Simulation summary

We ran DFT (r2SCAN) on orthorhombic PaON in Pnma and found that its formation energy is -2.79 eV per atom.

When defect chalcopyrite HgAl2Se4 in I-4 is calculated with r2SCAN+rVV10, the formation energy is -0.81 eV per atom.

When Cs8BiTe in P4mm is calculated with rev-vdW-DF2, the formation energy is -0.42 eV per atom.

We ran r2SCAN+rVV10 on hexagonal delafossite YCuO2 and found that its formation energy is -2.61 eV per atom.

We ran DFT (r2SCAN) on orthorhombic La3Cu4Ge4 in Immm and found that its formation energy is -0.64 eV per atom.

When D022 HfAl3 is calculated with DFT-PBE, the formation energy is -0.39 eV per atom.

We ran DFT (r2SCAN) on tetragonal RbPbBiF6 in I4mm and found that its formation energy is -2.66 eV per atom.

When rhombohedral Zr4Al3C6 in R3m is calculated with DFT (r2SCAN), the formation energy is -0.71 eV per atom.

When rhombohedral Cu3CdZnIn in R3m is calculated with DFT (r2SCAN), the formation energy is -0.07 eV per atom.

We ran DFT (r2SCAN) on orthorhombic La2HfSe5 in Pnma and found that its formation energy is -2.05 eV per atom.

We ran DFT (r2SCAN) on orthorhombic ReRh2Ir in Cmcm and found that its formation energy is -0.12 eV per atom.

When RbHf2N3 in P-3m1 is calculated with r2SCAN+rVV10, the formation energy is -1.63 eV per atom.

When SnGeO2 in P21 is calculated with vdW-DF3-opt2, the formation energy is -1.37 eV per atom.

When orthorhombic Ag3Sn is calculated with DFT (r2SCAN), the formation energy is 0.02 eV per atom. In the lab, it shows a formation enthalpy of -0.0435 eV/atom (298 K).

We ran DFT (r2SCAN) on Li2BaCaH6 in P4/mmm and found that its formation energy is -0.58 eV per atom.

When tetragonal Rb2NaPdF5 in I4mm is calculated with DFT (r2SCAN), the formation energy is -2.42 eV per atom.

When monoclinic CaBe2(PO4)2 in P21/c is calculated with DFT (r2SCAN), the formation energy is -2.91 eV per atom.

When triclinic Ce4H(NH2)3N4 in P1 is calculated with DFT-PBEsol, the formation energy is -0.88 eV per atom.

We ran DFT (r2SCAN) on tetragonal SmPt2Si2 in I4/mmm and found that its formation energy is -1.11 eV per atom.

We ran DFT (r2SCAN) on rhombohedral Ca3Sb4O13 in R3m and found that its formation energy is -2.11 eV per atom.

We ran DFT (r2SCAN) on cubic ordered Sr0.5Ca0.5Al2 in F-43m and found that its formation energy is -0.31 eV per atom.

When BiCdO2Br in Amm2 is calculated with HSE06+D3, the formation energy is -1.15 eV per atom.

We ran DFT (r2SCAN) on monoclinic In(OH)3 in Cc and found that its formation energy is -1.35 eV per atom. In experiments on In(OH)3 (Im-3), the formation enthalpy is -895 kJ/mol (298 K).

When trigonal Ag2PtO2 in P-3m1 is calculated with DFT (r2SCAN), the formation energy is -0.23 eV per atom.